Computed values

PBEsol gives a thin (110)-oriented layer of Ru3Ti5 (about 9 Å thick, with Fe for the outermost Ru) a vacuum work function of 4.17 eV. HSE06 gives BiSnAu2(11-20) surface (space group P-6m2) (4.5 Å film) (remark: doubtful) a vacuum work function of 4.18 eV. HSEsol gives Cu4Ni4Pd(001) surface (space group I4/mmm) (7.1 Å film) a vacuum work function of 4.31 eV. HSE06 gives Ga2PtZr(001) surface (space group Pnma) (14.8 Å film) a vacuum work function of 4.07 eV. PBEsol predicts that AlGa2Ni3(110) surface (space group P4/mmm) (4.0 Å film) has a vacuum work function of 4.87 eV. HSE06 predicts that CoNbAs(010) surface (space group Pnma) (5.6 Å film) has a vacuum work function of 4.40 eV. LDA gives ZnPdRhY(110) surface (space group F-43m) (6.8 Å film) a vacuum work function of 3.57 eV. r²SCAN predicts that CuPt3Co2(101) surface (space group P4/mmm) (10.4 Å film) has a vacuum work function of 4.69 eV. r²SCAN gives Fe2MnGe(110) surface (space group Fm-3m) (4.0 Å film) a vacuum work function of 4.32 eV. r2SCAN+rVV10 gives Co3Ta2Si(10-10) surface (space group P63/mmc) (8.3 Å film) a vacuum work function of 4.63 eV. OFR2 gives the (010) surface of Sr2ZnGeN (space group P21/m) (9.4 Å film) a vacuum work function of 3.16 eV. HSE06 predicts that the (001) surface of Zr2TiN2 (space group C2/m) (11.3 Å film) has a vacuum work function of 2.96 eV. HSE06 gives the (100) surface of BaAu2BiSb (space group P4/nmm) (9.9 Å film) a vacuum work function of 3.77 eV. r²SCAN predicts that a thin (111)-oriented layer of Nb (niobium) (about 11 Å thick, with W for the outermost Nb) has a vacuum work function of 5.08 eV. PBEsol predicts that the (10-10) surface of Hf6ZrTi2 (space group P6/mmm) (4.2 Å film) has a vacuum work function of 3.61 eV. PBEsol predicts that the (010) surface of V4Cr3 (space group Cm) (7.2 Å film) has a vacuum work function of 4.07 eV. r²SCAN gives NiPt3(100) surface (space group I4/mmm) (7.7 Å film) (remark: doubtful) a vacuum work function of 5.48 eV. HSE06 gives the (100) surface of PtTe5 (space group P2/m) (20.4 Å film) a vacuum work function of 5.09 eV. PBEsol gives Mn3Ge2(10-11) surface (space group R-3m) (4.2 Å film) (remark: doubtful) a vacuum work function of 4.62 eV. r2SCAN+SOC gives HfSc2B6(10-10) surface (space group P6/mmm) (14.1 Å film) a vacuum work function of 3.68 eV. LDA predicts that GaZn2LaGe(010) surface (space group Imm2) (4.3 Å film) has a vacuum work function of 4.38 eV. PBEsol gives a thin (110)-oriented layer of SnTi3 (about 10 Å thick, with Pb for the outermost Sn) a vacuum work function of 4.33 eV. PBEsol gives the (110) surface of Ti3GaC (space group C2/m) (11.8 Å film) a vacuum work function of 3.15 eV. r²SCAN gives the (311) surface of L12 PdCu3 (space group Pm-3m) (6.6 Å film) a vacuum work function of 4.67 eV. HISS predicts that CuSrGe(11-20) surface (space group P63/mmc) (6.2 Å film) has a vacuum work function of 3.15 eV. r²SCAN gives the (110) surface of HfTi2V2N5 (space group I4/mmm) (8.5 Å film) a vacuum work function of 2.77 eV. HSE06 gives a (110) film of Ta3MnRu2 (about 9 Å thick, with Ti for the outermost Mn) a vacuum work function of 4.43 eV. HSEsol predicts that Ga3La(001) surface (space group C2/m) (6.9 Å film) has a vacuum work function of 4.11 eV. r²SCAN predicts that AuBa3(110) surface (space group Cmcm) (12.6 Å film) has a vacuum work function of 2.38 eV. vdW-DF-cx predicts that an isolated sheet of In2Zn2S5 (space group R3m) (2 layers) (remark: doubtful) has a vacuum work function of 3.81 eV. HISS predicts that a thin (100)-oriented layer of AlAgZr (about 11 Å thick, with Zn for the outermost Ag) has a vacuum work function of 3.55 eV. HSE06 gives In2PdLa(001) surface (space group Cmcm) (14.9 Å film) a vacuum work function of 3.88 eV.